- oxygen vacancy near the Al2SiO5/GaN(0001) interface, 1.5 Å into the amorphous Al2SiO5 from interface 2, the N face, (000-1), of GaN against Al2SiO5, at a site bonded to 2 Al + 1 Si, Fermi level at the VBM of GaN, against O2 molecules: hybrid DFT (HSE06) (remark: one site in one model; not checked against measurements) E_f (q = +1) 3.63 eV, E_f (q = 0) 5.70 eV
- Ge–O bond cleavage in Ge(OH)3-OSiH3 (a cluster model of SiGe oxide) by aqueous OH⁻, microsolvated by 4 extra waters, 1 mol/L etchant, associative route: LC-ωPBE-D3(BJ)/SMD//B3LYP-D4 (remark: this method missed its lab check; the change with temperature is unreliable) log10 of the Eyring rate constant per bond (s⁻¹) at 80 °C and 1 M etchant 7.8
- amorphous In-Ga-Zn oxide (In:Ga:Zn = 3:1:1), O atom (bonded to 1 In and 2 Zn; 2.60 Å from the defect) at an O vacancy holding one H (charge +1; as H on metal; the missing O was bonded to 3 In and 1 Zn; nearest metals In at 2.1 Å, In at 2.2 Å, Zn at 2.2 Å, In at 2.4 Å and Ga at 2.9 Å): LAK on r²SCAN geometries (remark: such values missed their lab check; a learned potential made the glass) C_Q (e²qQ/h) of ¹⁷O 4.78 MHz
- beta-Ga2O3 (010) (clean surface), O atom (bonded to C, and to Ga of the surface; O-C 1.17 Å, O-surface Ga 2.17 Å) of intact adsorbed Mo(CO)6, adsorption density 0.73 nm⁻²: PBEsol ΔSCF on r²SCAN+rVV10 geometries (remark: its lab check passed, but had no case like this; the surface is metastable, as it has a lower form) binding energy Eb of the oxygen 1s level with respect to the vacuum level of the surface without adsorbates (calibrated to one measured line) 539.55 eV, O 1s chemical shift referenced to the substrate's own O 1s line 3.12 eV
- bare Mo(110) surface, band of the C-H stretch of CH2 bonded to C and two Mo (the higher in wavenumber of 2 such; one mode per cell) at the reacting site after the step Et* → CH2=CH2* + H* (earlier: Et is adsorbed alone), 1.1 nm² surface cell: r²SCAN+rVV10 (remark: the product may have lower forms) d_avg of the bonds involved in the stretching mode 1.091 Å, axial component of the bond's Cartesian interatomic force constant 30.9 eV/Å²
- initially bare m-WO3(001) after substitution of 5.5 O/nm² by 2 Cl per O removed, removal of one surface atom as WO2Cl2(g), 1.08 nm² supercell: HSE06//r²SCAN+rVV10 (remark: not checked against measurements; a rebuilt layer, which a real surface needn't reach; an upper bound) ΔE_removal at the most favorable site found, with any ligands drawn from the surface 1.08 eV
- GaAlSb2 (P-4m2), Te on Sb's site, an ordered alloy: r²SCAN+rVV10 with HSE06 band edges + a hydrogenic model with r²SCAN's band mass (remark: spin-orbit coupling matters here, and is left out; this method missed its lab check) (0/+) charge transition level above the VBM 1.08 eV, (0/+) charge transition level below the CBM 0.01 eV
- cubic SrTiO3 (Pm-3m) containing 1.0×10²¹ cm⁻³ substitutional F on O sites (2.08% site fraction), non-SOC calculation, ordered array of neutral impurities, host at its undoped r2SCAN lattice constants: TASK on r²SCAN geometries (remark: the same calculation in HSE06 missed its lab check; forms that distort the whole host were lower) calculated shift in band-gap energy when the undoped host is given as many electrons, balanced by a uniform positive background charge 0.101 eV, optical effective mass for the same electron doping modelled by a uniform neutralising background instead of dopants 0.763 m_0, bare free-carrier plasmon energy of the impurity-free host with the same number of added electrons in jellium 1.38 eV
- Ta atom dissolved interstitially in amorphous Si2N2O, charge state +3, EF at midgap, averaged over the lowest-energy site of each cell: DFT (r2SCAN) (remark: not checked against measurements; a learned potential made the glass; the guest binds to a flaw of the glass in some cells) insertion energy relative to bulk Ta 4.77 eV, dissolution energy with respect to a free Ta atom -3.14 eV
- reaction Si(CH3)3(OCH(CH2N(CH3)2)(CH3))* → Si(CH3)2(OCH(CH2N(CH3)2)(CH3))* + CH3* on Cu(111): rev-vdW-DF2 (remark: not checked against measurements) ΔE of reaction with adsorbates at infinite separation 0.41 eV
- Al at the coincidence interface of Ru(0001) with N-terminated WC-type TaN(0001), one solute atom per 1.01 nm², matched at 16:13 surface cells, rotated by 13.9°, TaN strained by 2.2% and 2.2%: DFT (r2SCAN) (remark: not checked against measurements; an idealized interface, with no sites tried inside the TaN; the fracture surfaces are metastable) ΔE_seg^s, bulk Ru substitutional site → TaN fracture surface (negative if segregation is favored) -1.24 eV
- CH3 adsorbed on the (110) face of CoAl terminated by both aluminum and cobalt and already bearing 17.6 cobalt adatoms per square nanometer, supercell area of 0.91 nm²: rev-vdW-DF2 (remark: this method missed its lab check on clean surfaces) surface binding energy of the adsorbate, Eb (negative if bound) -2.45 eV, adsorption energy relative to that on the clean surface (positive = destabilized) -0.14 eV
- gas-phase abstraction Rh(MeCp)(chd) + F → Rh(cyclo[CH2CHCHCHCHCH])(MeCp) + HF, chd: 1,3-cyclohexadiene: transition-state theory with Eckart tunneling on PBE0-D3(BJ)//ωB97X-D3(BJ) (remark: not checked against measurements; in ωB97M-V at 300 °C it's limited by collisions, so only an upper bound; overstated, as the saddle lies below the reactants) base-10 logarithm of the limiting high-pressure rate constant k∞ in cm³ molecule⁻¹ s⁻¹ at 100 °C -9.3, base-10 logarithm of the limiting high-pressure rate constant k∞ in cm³ molecule⁻¹ s⁻¹ at 200 °C -9.2, base-10 logarithm of the limiting high-pressure rate constant k∞ in cm³ molecule⁻¹ s⁻¹ at 300 °C -9.2, base-10 logarithm of the limiting high-pressure rate constant k∞ in cm³ molecule⁻¹ s⁻¹ at 400 °C -9.2
- O vacancy plus N close to the interface between amorphous Al2O3 and β-phase Ga2O3(-201), a-Al2O3 side of interface 2, d = 0.7 Å: DFT (r2SCAN) (remark: one site in one model; the glass itself may hold the carrier; the same calculation in HSE06 missed its lab check) (+1/0) trap energy level above the β-Ga2O3 valence band (ET − EV) 0.87 eV
- the gas-phase protolysis Al(CH3)(NH2)Cl + NH3 → Al(NH2)2Cl + CH4: PW6B95-D3(BJ)//ωB97X-D3(BJ) (remark: the same calculation in ωB97M-V missed its lab check on activation energies) activation enthalpy at 298 K relative to the separated reactants on the singlet surface 34.2 kJ mol⁻¹
- reaction Ru(tmm)(CO)3* + O* → Ru(tmm)(CO)2* + CO2* on Ru(10-15) precovered with 8.9 O per nm², 1.69 nm² cell, tmm: trimethylenemethane: rev-vdW-DF2 (remark: the layer has a lower arrangement that the search missed; the barrier may be far too high, as the path may not begin at the reactant's lowest pose; the layer rearranges into a higher form than its reference, and a lower one may exist; the search may have missed a lower arrangement of the layer; the barrier may be too low, as DFT didn't follow the whole path; DFT didn't follow the whole path) dTS(Ru-C), breaking bond 2.01 Å, TS C···O distance (bond formation) 1.80 Å, magnitude of the imaginary frequency at the transition state in the rigid-slab approximation 355 cm⁻¹, net Bader charge of the adsorbate at the transition state -1.11 e, E_ZPE(TS) − E_ZPE(IS) -0.03 eV
- borophosphosilicate glass (Si28B6P4O75, B:P:Si = 3:2:14), reaction P=O + HCl → P(Cl)-OH of one molecule with one P=O bond, mean from a sample of 2 typical bonds: r²SCAN+rVV10 (remark: barely checked against measurements; the glass is a bond-switching model; probably about 0.2 eV too low, to judge by coupled cluster on molecules; many such bonds gave no path; the molecule may have easier ways to react) Ea (from the molecule's lowest state next to the bond) 1.36 eV
- (110) surface of CuCl, reaction Cu* + Cl* + pyridine(g) → Cu vacancy + CuCl(py)(g) (py = pyridine) at a top Cu atom (originally bonded to 3 Cl), 1.60 nm² supercell: HSE06-D3(BJ)//r²SCAN+rVV10 (remark: not checked against measurements; the whole slab distorted, so it may not be the real surface) overall energy of reaction per atom etched 0.98 eV
- the reaction Mo(N(CH3)2)4* → Mo(CH3NCH2)(N(CH3)2)3* + H* on Si-terminated tetragonal MoSi2(112) precovered with 4.8 I per nm², 1.65 nm² cell: harmonic transition-state theory on optB88-vdW//rev-vdW-DF2 (remark: the same calculation in rev-vdW-DF2 missed its lab check on clean surfaces' barriers; includes a transfer of charge that depends on the cell, and is probably overstated; the layer rearranges into a higher form than its reference, and a lower one may exist; may be too fast, as any rise to the separated fragments isn't counted) log10 kf(200 °C) in s⁻¹ 0.2, log10 kf(300 °C) in s⁻¹ 2.4, log10 kf(400 °C) in s⁻¹ 3.9
- zinc blende CdTe, B at an interstitial site: DD-RSH-CAM (remark: a lower state may be missing; a further charge may be stable; this method missed its lab check) highest stable charge state 3 e, lowest stable charge state -1 e
- 3C-SiC, substitutional Co on the Si site, 3C polytype, charge -1, spin 2, about D2d symmetry, nucleus: Si with 4 C at 1.85 to 1.90 Å, 3.07 Å from the atom with the most spin, mean of 4 alike: PBEsol on HSE06 geometries (remark: not a gapped ground state in this method) ∫(ρ↑ − ρ↓) dV over the atom's Voronoi cell 0.028 electrons
- clean monoclinic HfO2(-111) slab, Cl atom (bonded to Hf of the surface) of reacted NbCl5 (split into Cl4Nb (on Hf and O) and Cl (on Hf)), adsorption density 0.76 nm⁻²: r²SCAN on r²SCAN+rVV10 geometries (remark: other products may be lower) ground-state Bader charge of Cl -0.65 e, Q_Bader of Cl (final state, incl. core-hole charge) 0.07 e, Bader electrons gained by the adsorbate upon core-hole creation (overestimates the charge transfer) 0.21
- Ge(111), each top Ge atom capped by one Cl, after adsorption of 3.2 Cl nm⁻², reaction HCl(g) → Cl(surface) + 1/2 H2(g), 1.25 nm² supercell: rev-vdW-DF2//r²SCAN+rVV10 (remark: r2SCAN+rVV10 missed its lab check on metals; a rebuilt layer, which a real surface needn't reach) mean energy change of the reaction on going from zero to this coverage 0.02 eV
- tetragonal TiAl3 (I4/mmm), S at an interstitial site, lowest-energy site, S coordinated by 2 Ti and 4 Al: DFT (r2SCAN) (remark: rough, from a coarse k-mesh) relaxation volume 21.8 Å³
- the aqueous oxidation of the Si-H bond of Si-H at a corner of a ten-atom cage cut from silicon and capped with H, as on a (111) face (a cluster model of silicon) by H2O2 with F⁻, 3 further explicit waters, etchant at 1 mol/L, its parts already together, multistep oxidation: ωB97M-V/C-PCM//B3LYP-D4 (remark: this method missed its lab check; the change with temperature is unreliable) lg(k/s⁻¹) per bond from Eyring theory at 80 °C and c(preassociated etchant) = 1 mol/L -7.5
- alpha-cristobalite SiO2 (101) surface carrying 4.9 × 10¹⁴ single silanols/cm², band of the O-H stretch of weakly hydrogen-bonded OH bonded to Si (the higher in wavenumber of 2 such; 2 modes per cell) at the reacting site before the step Hf-O-H* + HfCl4 → Hf-O-HfCl3* + HCl (earlier: HfCl4 binds at O-H and loses Cl as HCl, then H2O replaces the grafted group's Cl with OH, releasing HCl (three times)), 1.6 nm² surface cell: r²SCAN+rVV10 (remark: not checked against measurements) IIR per cell (E ⊥ surface) 17 km/mol
- Cu(iPr-amd) adsorbed on Al-terminated θ-CuAl2(001) precovered with 2.7 CH3CH(CH2)CH3 per nm², 1.83 nm² cell, iPr-amd: N,N'-diisopropylacetamidinate: rev-vdW-DF2 (remark: the surface itself rearranges; the layer rearranges into a lower form than its reference; the search may have missed a lower arrangement of the layer) shortest Cu(adsorbate)–Cu(surface) bond length 2.36 Å, shortest adsorbate-to-substrate Cu–Al bond distance 2.54 Å, shortest adsorbate-to-substrate N–Al bond distance 1.96 Å, maximum C–C bond distance in the adsorbate 1.53 Å, intramolecular Cu–N bond length of the adsorbed species 1.92 Å, longest C-N bond length in the adsorbate 1.48 Å
- bixbyite In2O3 (Ia-3), substitutional Te on the O site, total spin moment of 1 μB in the +3 charge state and 0 μB in the +2 charge state, with a metastable structure in the +3 charge state: DD-r²SCAN (remark: it has rearranged away from the named sites; one charge is never the lowest (negative U)) configuration coordinate displacement ΔQ for the +3/+2 transition 9.28 amu^½ Å, peak atomic displacement for the +3/+2 charge-state pair 0.61 Å
- a-SiOCN containing 11 at.% H (Si40O40N18C10H14 cell), reaction Si-N + H2S → Si-SH + H-N of one molecule with one Si-N bond, for a single 1.75 Å bond selected for a low-lying final state, target Si attached to 2 O and 2 N, leaving N 3-fold coordinated by Si at 125° and 126° to the bond: r²SCAN on r²SCAN+rVV10 geometries (remark: not checked against measurements; the glass is a bond-switching model) ΔE(free molecule + empty glass → pre-reaction complex) -0.25 eV
- ordered Hf0.5Zr0.5O2 (Pc), substitutional Mn on the Hf site, polar orthorhombic phase, Hf and Zr in alternate (001) planes, charge -2, spin 5/2, about C1 symmetry, nucleus: O with 2 Zr at 2.11 to 2.19 Å, 1 Mn at 2.17 Å and 1 Hf at 2.18 Å, 2.17 Å from the atom with the most spin: PBEsol on HSE06 geometries ¹⁷O isotropic hyperfine coupling constant -6.35 MHz, A_dip(¹⁷O) (A∥ = A_iso + 2A_dip) -0.97 MHz, nuclear quadrupole coupling constant of ¹⁷O -0.86 MHz, ∫(ρ↑ − ρ↓) dV over the atom's Voronoi cell 0.048 electrons
- −1.5% biaxially strained clean GaN(10-10), reaction NH3(g) → NH2* + H* (dissociative adsorption; NH2 goes to the Ga atom and H to the N atom) at two bonded surface atoms (bare Ga and bare N), 1.28 nm² supercell: r²SCAN+rVV10 TS distance between the N and Ga atoms that become bonded 1.97 Å, TS distance between the H and N atoms that become bonded 1.39 Å, transition-state interatomic distance of the N–H bond broken in the reaction 1.28 Å, lower bound on the imaginary mode frequency at the first-order saddle point 1392 cm⁻¹
- single In adatom at a close-packed step on vicinal Ni(100): transition-state theory on RPBE (remark: the same calculation in r2SCAN+rVV10 missed its lab check on barriers) interlayer mass-transport rate per path, hopping mechanism, downward, at 25 °C 760000 s⁻¹, interlayer mass-transport rate per path, hopping mechanism, downward, at 100 °C 1.5e+07 s⁻¹, interlayer mass-transport rate per path, hopping mechanism, downward, at 250 °C 4.4e+08 s⁻¹, interlayer mass-transport rate per path, hopping mechanism, downward, at 400 °C 2.9e+09 s⁻¹